First-principles data

According to r²SCAN+U with independent particles and r²SCAN+U's gap, at long wavelengths, VFeO3 (space group R3c, rhombohedral) has a long-wave birefringence by independent particles of 0.067 and a long-wave refractive index by independent particles of 2.63.

According to DFT (r2SCAN), L12 AlFe3 has a volume of 12.1 Å³ per atom.

At the DFT (r2SCAN) level, Ga2AgSi2AsP4 (space group C2, monoclinic) shows a volume of 20.2 Å³ per atom.

According to r²SCAN+rVV10, InIrRuZr (space group F-43m, cubic) has a net moment of 0.00 μB per atom.